Calculations on Ti3MoN2 (Imm2) (biaxial ε∥ = -2%, (001) plane) with DFT (PBE) yield a maximum first-shell bond length around molybdenum of 2.079 Å and a strain component in the direction normal to (001) of 1.629 %.